DFT results

Within r²SCAN+rVV10, the etch step *ZnF + HF(g) → *ZnF-F + H (on 1 O), where F is shared with Zn and Zn (HF splitting its H-F bond) on fluorinated wurtzite ZnO(10-10) (11.9 F nm⁻²) (site Zn initially bonded to O (1.88 Å), O (1.93 Å), O (1.99 Å) and F (2.05 Å), 1.34 nm² cell) (remark: the surface is metastable, as it has a lower form) is found to have a r(Zn–F) (newly formed bond, product) of 2.21 angstrom.